Compound; Symmetry; System; Theory; Density of states within about 0.4 eV of the Fermi level [states/eV per atom]
RuIr3O8; Cmmm; -; PBEsol; 0.493
Si3C2; R3m; B substituting for C (site 4 of 4), 25% B; PBE+D3(BJ); 0.215